Calculated properties

Crystal & Space group & Case & Functional & Remark & Result \\
\hline
Al$_3$Ni$_2$ & P-3m1 & interstitial bromine atom, ground-state site, Br source: HBr, by-product: H$_2$ & RPBE on rescaled r2SCAN geometries & not checked against measurements; the lowest interstitial has a host atom off its site, which may take a high barrier to reach & solution energy (without zero-point energy) 3.74 eV; solution energy (with zero-point energy from r2SCAN) 3.75 eV \\
amorphous Y2O3 & - & one Ar atom, at one cell's lowest site, centred 2.14 Å from the nearest atom of the undisturbed glass, closest contact Ar to Y 2.73 Å & r2SCAN+rVV10 & not checked against measurements; a learned potential made the glass; bonds of the glass change & solution energy (from the free gas, negative if bound) 1.24 eV; zero-point correction to the solution energy 0.03 eV \\
MoP & P-6m2 & Pd on P's site, rich limits set by the pure elements or spontaneous vacancies, ignoring other compounds & RPBE on r2SCAN geometries & not checked against measurements & solution energy (Mo-rich, Pd from bulk Pd) 1.72 eV; solution energy (P-rich, Pd from bulk Pd) 2.97 eV \\
AlCTi$_2$ & P6$_3$/mmc & bismuth on the aluminum site & DFT-r2SCAN & not checked against measurements & solution energy (against bulk Bi and bulk Al) -0.10 eV \\
molybdenum disilicide & I4/mmm & iron on the molybdenum site, chemical potentials bounded by the elemental phases or spontaneous vacancy formation, competing compounds not considered & optB86b-vdW on r2SCAN geometries & not checked against measurements; may not be converged with the cell's size & solution energy (Mo-rich, Fe from bulk Fe) 1.35 eV; solution energy (Si-rich, Fe from bulk Fe) -0.03 eV \\
added Ir atom in a-WO$_3$ & - & q = +1, E$_F$ = E$_g$/2 above the VBM, average of the lowest-energy sites of all cells & r2SCAN+rVV10 on r2SCAN geometries & not checked against measurements; a learned potential made the glass; charge or spin leaves the guest in some cells; an electronic state is unsure & solution energy (against bulk Ir) 0.81 eV; solution energy (against a free Ir atom) -6.77 eV \\
tantalum hemicarbide & P-3m1 & antimony on the tantalum site, chemical potentials bounded by the elemental phases or spontaneous vacancy formation, competing compounds not considered & optB86b-vdW on r2SCAN geometries & not checked against measurements & solution energy (Ta-rich, Sb from bulk Sb) 3.91 eV; solution energy (C-rich, Sb from bulk Sb) 2.91 eV \\
platinum dialuminide & Fm-3m & chromium on the aluminum site & optB86b-vdW on r2SCAN geometries & not checked against measurements & solution energy (against bulk Cr and bulk Al) 1.93 eV \\
added Bi atom in a-Ru$_{50}$Ta$_{50}$ & - & largest-void insertion with ionic relaxation, mean of the per-site values & DFT-r2SCAN & not checked against measurements; a learned potential made the glass & solution energy (against bulk Bi) 2.40 eV \\
osmium & P6$_3$/mmc & substitutional lanthanum dopant & RPBE on r2SCAN geometries & not checked against measurements; may not be converged with the cell's size & solution energy (against bulk La) 4.56 eV \\
trimolybdenum silicide & Pm-3n & potassium on the molybdenum site & RPBE on r2SCAN geometries & not checked against measurements & solution energy (against bulk K and bulk Mo) 6.68 eV \\
tungsten mononitride & Pm-3m & iron on the nitrogen site, chemical potentials bounded by the elemental phases or spontaneous vacancy formation, competing compounds not considered & DFT-r2SCAN & not checked against measurements & solution energy (W-rich, Fe from bulk Fe) 1.58 eV; solution energy (N-rich, Fe from bulk Fe) 2.53 eV \\
amorphous Na2Si2O5 & - & one triplet O2 molecule, at one cell's lowest site, centred 2.37 Å from the nearest atom of the undisturbed glass, closest contact O to Na 2.58 Å & PBE0-D3(BJ) on r2SCAN+rVV10 geometries & not checked against measurements; a learned potential made the glass; bonds of the glass change; the search can miss sites where the gas takes an electron or reacts & solution energy (from the free gas, negative if bound) 0.06 eV \\
tantalum nitride & P-62m & platinum on the tantalum site, most stable of the symmetry-inequivalent sites & PBEsol on r2SCAN geometries & not checked against measurements; may not be converged with the cell's size & solution energy (against bulk Pt and bulk Ta) 4.05 eV \\
aluminum & Fm-3m & substitutional sodium dopant & PBEsol on r2SCAN geometries & not checked against measurements & solution energy (against bulk Na) 0.98 eV \\
pentatitanium trisilicide & P6$_3$/mcm & one N atom captured by the Si monovacancy, N coordination: 4 Ti, incl. E$_f$(V_Si) vs. elemental Si, N source: N$_2$ gas & DFT-r2SCAN & not checked against measurements; a site further from the vacancy may bind it more & solution energy (without zero-point energy) 1.13 eV; solution energy (with zero-point energy) 1.10 eV \\